DFT results

When a neutral Nb antisite on the Ga site (Nb(Ga)) in GaNbO4 in I41md (36-atom supercell, referenced to the pure elements) is calculated with optB86b-vdW (remark: doubtful: it includes the strain energy of another functional's geometry), the formation enthalpy is -1.52 eV.
We ran PET-MAD-S 1.6 (machine-learned potential) on a neutral N vacancy (next to 5 Hf and 1 Ti) in Hf6TiN7 in R-3 (28-atom cell, from the pure elements) and found that its formation enthalpy is 3.26 eV.
When a neutral Nb antisite on the Ta site (Nb(Ta)) (site 1 of 3) in Ta6Nb5 in C2/m (in the tantalum-rich limit, using a cell of 33 atoms) is calculated with r²SCAN+SOC (remark: doubtful: it includes the strain energy of another functional's geometry), the formation enthalpy is -0.01 eV.
We ran hybrid DFT (HSE06) on a neutral missing Se atom (v(Se)) in Sc3Bi2Se in C2/m (36-atom supercell, referenced to the pure elements) (remark: doubtful: it includes the strain energy of another functional's geometry) and found that its formation enthalpy is 4.52 eV.
When a neutral missing Ti atom (v(Ti)) in Ti3Ir2NiAl3 in P-62m (27-atom supercell, referenced to the pure elements) is calculated with DFT (PBEsol), the formation enthalpy is 3.38 eV.
When a neutral missing Ir atom (v(Ir)) in Ca2IrSi in R3m (28-atom supercell, referenced to the pure elements) is calculated with BEEF-vdW, the formation enthalpy is 2.14 eV.
When a neutral missing Ti atom (v(Ti)) in TiTaNi2Si2 in Amm2 (24-atom supercell, referenced to the pure elements) is calculated with rev-vdW-DF2 (remark: doubtful: it includes the strain energy of another functional's geometry), the formation enthalpy is 2.80 eV.
When a neutral Se vacancy (site 1 of 3) in NaPSe3 in P-1 (30-atom cell, from the pure elements) is calculated with DFT (PBEsol), the formation enthalpy is 0.97 eV.
When a neutral Mg vacancy in Ba2MgP2 in Ibam (30-atom cell, from the pure elements) is calculated with DFT-LDA (remark: doubtful: it includes the strain energy of another functional's geometry), the formation enthalpy is 2.77 eV.
We ran optB88-vdW on a neutral Sc antisite on the Ba site (Sc(Ba)) (site 1 of 2) in Ba3Sc2BiO9 in P-3m1 (30-atom supercell, referenced to the pure elements) (remark: doubtful: it includes the strain energy of another functional's geometry) and found that its formation enthalpy is -1.79 eV.
We ran DFT-LDA on a neutral missing Pt atom (v(Pt)) (7-fold site) in Ca3Pt7Al2 in C2/m (36-atom supercell, referenced to the pure elements) (remark: doubtful: it includes the strain energy of another functional's geometry) and found that its formation enthalpy is 2.61 eV.
We ran hybrid DFT (HSE06) on a neutral Ru antisite on the Al site (Ru(Al)) (next to 6 Al, 2 Cu and 6 Ru) in NbRu4CuAl4 in Amm2 (40-atom supercell, referenced to the pure elements) (remark: doubtful: it includes the strain energy of another functional's geometry) and found that its formation enthalpy is 2.57 eV.